DFT results

D019 Ti3In (P63/mmc), Sc substituting for Ti, 1 in 18 by r²SCAN -> substitutional energy 0.14 eV